Simulation summary

We ran HSE06+BSE on rhombohedral Na7TaO6 (sodium tantalum oxide) (No. 146) and found that its E_B of the lowest-lying direct exciton is 0.925 eV, its E_opt (first bright exciton) is 3.714 eV and its n_BSE(589 nm) is 1.923. When GaAl4As4Sb (Imm2) (on the lattice of InAl4As4Sb) is calculated with HSE06, the theoretical energy gap is 1.6 eV. When tetragonal intermetallic NbZn (No. 123) is calculated with r2SCAN+SOC, the atomic volume is 16 Å3/atom. When tetragonal intermetallic MoVFeAl (No. 99) is calculated with SevenNet-0 (machine-learned potential), the C44 is 11.72 GPa, the Poisson's ratio (Voigt–Reuss–Hill average) is 0.423, the polycrystalline P-wave velocity is 5.135 km s⁻¹, the S-wave velocity of the polycrystalline material is 1.873 km s⁻¹ and the Debye temperature from elastic constants is 264.1 K.